First-principles data

CsVSe3 (C2221), neutral Se vacancy (next to 2 V), 40-atom cell, from the pure elements | DFT (LDA) (remark: doubtful: it includes the strain energy of another functional's geometry) | ΔEf: 0.4 eV
Fe6BSi2 (P31m), neutral antisite B on the Si sublattice (B_Si), 27-atom supercell, referenced to the pure elements | DFT-r2SCAN | ΔEf: 0.7 eV
Rb2Te5 (C2/m), neutral Te vacancy (V_Te) (3-fold site), 28-atom supercell, Rb-rich conditions | r2SCAN+D3(BJ)+SOC (remark: doubtful: it includes the strain energy of another functional's geometry) | ΔEf: -0.2 eV
Ni6Pt5V (Immm), neutral antisite vanadium on the Pt sublattice (site 2 of 3), 36-atom supercell, referenced to the pure elements | DFT-HSE06 (remark: doubtful: it includes the strain energy of another functional's geometry) | ΔEf: -1.0 eV